First-principles data

[HSE06 ΔSCF on r2SCAN+rVV10 geometries] α-cristobalite SiO2 (101) with silanol number α_OH = 4.9 nm⁻² (single silanols), N atom (in C12H31MoN4; bonded to 2 C and Mo; N-C 1.45 to 1.46 Å, N-Mo 1.96 Å) of the adsorbed product of the step O-H* + Mo(NtBu)2(NMe2)2 → O-Mo(NtBu)(NHtBu)(NMe2)2*, coverage 0.61 × 10¹⁴ cm⁻² (remark: its lab check passed, but had no case like this; the product may have lower forms): N 1s XPS peak position on a binding-energy scale zeroed at the adsorbate-free surface's vacuum level and calibrated with one measured line = 403.83 eV
[RPBE ΔSCF on r2SCAN+rVV10 geometries] O(2×2)/Ru(0001) surface with hcp-site O at 1/4 ML coverage, N atom (bonded to N and C, and to Ru of the surface) of intact adsorbed benzotriazole, coverage 0.99 × 10¹⁴ cm⁻² (remark: its lab check passed, but had no case like this): N 1s XPS peak position on a Fermi-referenced binding-energy scale calibrated with one measured line = 399.05 eV
[HSE06 ΔSCF on r2SCAN+rVV10 geometries] β-Si3N4 (0001) facet functionalized with NH2 at 6.0/nm² and NH at 6.0/nm², N atom (in C6H19HfN4; bonded to 2 C and Hf; one of 2 alike) of the adsorbed product of the step N-Hf(NEtMe)3* + N2H4 → N-Hf(NEtMe)2(NHNH2)* + HNEtMe (earlier: Hf(NEtMe)4 binds at N-H and loses NEtMe as HNEtMe), coverage 0.67 × 10¹⁴ cm⁻² (remark: its lab check passed, but had no case like this; the product may have lower forms): N 1s XPS peak position on a binding-energy scale zeroed at the adsorbate-free surface's vacuum level and calibrated with one measured line = 401.23 eV, N 1s BE shift from the substrate signal = 0.80 eV
[RPBE ΔSCF on r2SCAN+rVV10 geometries] bare RuAl(110), N atom (bonded to 2 C and Ti; N-C 1.43 to 1.44 Å, N-Ti 1.95 Å) of intact adsorbed Ti(NMe2)4, coverage 1.00 per nm² (remark: its lab check passed, but had no case like this): N 1s XPS peak position on a Fermi-referenced binding-energy scale calibrated with one measured line = 398.14 eV
[r2SCAN ΔSCF on r2SCAN+rVV10 geometries] (2×1)-reconstructed Si(100) surface with one Si–OH and one Si–H per dimer, all Si–OH on the same side of the row, N atom (bonded to 2 C and Zr; accepting an H bond from O; one of 4 alike) of intact adsorbed Zr(NMe2)4, coverage 0.85 × 10¹⁴ cm⁻² (remark: its lab check passed, but had no case like this; at best metastable, as a reacted form is lower): N 1s XPS peak position on a binding-energy scale zeroed at the adsorbate-free surface's vacuum level and calibrated with one measured line = 402.02 eV
[r2SCAN ΔSCF on r2SCAN+rVV10 geometries] AlN(10-10) with 1 ML of NH2 on Al and 1 ML of H on N (1 ML = one per top-layer atom of that element), surface N atom (bonded to 3 Al, and to Al of the adsorbate; 1.6 Å below the adsorbate-free surface's top heavy atom) beside the adsorbed product of the step N-H* + N-AlEt2* → (N)2AlEt* + C2H6 (earlier: AlEt3 monomer binds at N-H and loses Et as C2H6), coverage 1.08 × 10¹⁴ cm⁻² (remark: its lab check passed, but had no case like this; the product may have lower forms): N 1s XPS peak position on a binding-energy scale zeroed at the adsorbate-free surface's vacuum level and calibrated with one measured line = 400.98 eV, N 1s BE shift from the substrate signal = 0.11 eV, initial-state component of the N 1s binding energy shift with respect to the substrate line = 0.16 eV, final-state component of the N 1s CLS (referenced to the substrate line) = -0.05 eV
[r2SCAN ΔSCF on r2SCAN+rVV10 geometries] Mo(110) slab with a p(2×1) array of O adatoms in threefold-coordinated hollows (½ monolayer), N atom (in C2H6N; bonded to 2 C, and to 2 Mo of the surface) of reacted HfCp(NMe2)3 (split into C9H17HfN2 (on Mo and O) and C2H6N (on Mo)), coverage 0.89 × 10¹⁴ cm⁻² (remark: its lab check passed, but had no case like this; other products may be lower): N 1s XPS peak position on a Fermi-referenced binding-energy scale calibrated with one measured line = 398.33 eV
[HSE06 ΔSCF on r2SCAN+rVV10 geometries] hydroxylated monoclinic HfO2(-111), with 2.3 terminal OH and 2.3 bridging OH per nm², N atom (in C3H9HfNO; bonded to 2 C and Hf) of the adsorbed product of the step (O)2Hf(NEtMe)2* + H2O → (O)2Hf(NEtMe)(OH)* + HNEtMe (earlier: Hf(NEtMe)4 binds at O-H and loses NEtMe as HNEtMe, then the grafted group loses NEtMe as HNEtMe to another O-H), coverage 0.76 per nm² (remark: its lab check passed, but had no case like this; the product may have lower forms): N 1s XPS peak position on a binding-energy scale zeroed at the adsorbate-free surface's vacuum level and calibrated with one measured line = 402.75 eV